gaseous CClBr2, name: dibromochloromethyl radical / ωB97X-D3(BJ) / Hirshfeld charge q(C): -0.07 e / Hirshfeld charge q(Cl): 0.01 e / partial charge per Br atom (Hirshfeld): 0.03 e / Hirshfeld spin population ρ_spin(C): 0.60 / Hirshfeld spin population ρ_spin(Cl): 0.14 / Hirshfeld spin population ρ_spin of each Br: 0.13
gaseous CI⁻, triplet, anion of: iodomethylidyne radical / ωB97X-D3(BJ) / Hirshfeld charge q(C): -0.56 e / Hirshfeld charge q(I): -0.44 e / Hirshfeld spin population ρ_spin(C): 1.79 / Hirshfeld spin population ρ_spin(I): 0.20
gaseous CH2FI⁻, doublet, in loosely held pieces, anion of: fluoroiodomethane / ωB97X-D3(BJ) / Hirshfeld charge q(C): -0.06 e / partial charge per H atom (Hirshfeld): 0.04 e / Hirshfeld charge q(F): -0.13 e / Hirshfeld charge q(I): -0.89 e / Hirshfeld spin population ρ_spin(C): 0.77 / Hirshfeld spin population ρ_spin of each H: 0.05
gaseous CHF2I⁺, doublet, cation of: difluoroiodomethane / ωB97X-D3(BJ) / Hirshfeld charge q(C): 0.23 e / Hirshfeld charge q(H): 0.12 e / partial charge per F atom (Hirshfeld): 0.01 e / Hirshfeld charge q(I): 0.63 e / Hirshfeld spin population ρ_spin(C): 0.00 / Hirshfeld spin population ρ_spin(H): 0.00
gaseous CFBrI⁻, singlet, anion of: bromofluoroiodomethyl radical / ωB97X-D3(BJ) / Hirshfeld charge q(C): -0.16 e / Hirshfeld charge q(F): -0.12 e / Hirshfeld charge q(Br): -0.32 e / Hirshfeld charge q(I): -0.40 e
gaseous CHF2Cl, name: chlorodifluoromethane / ωB97X-D3(BJ) / Hirshfeld charge q(C): 0.14 e / Hirshfeld charge q(H): 0.07 e / partial charge per F atom (Hirshfeld): -0.09 e / Hirshfeld charge q(Cl): -0.04 e
gaseous CHFI⁺, singlet, cation of: fluoroiodomethyl radical / ωB97X-D3(BJ) / Hirshfeld charge q(C): 0.23 e / Hirshfeld charge q(H): 0.14 e / Hirshfeld charge q(F): 0.09 e / Hirshfeld charge q(I): 0.53 e
gaseous CFI2⁻, singlet, anion of: fluorodiiodomethyl radical / ωB97X-D3(BJ) / Hirshfeld charge q(C): -0.16 e / Hirshfeld charge q(F): -0.12 e / partial charge per I atom (Hirshfeld): -0.36 e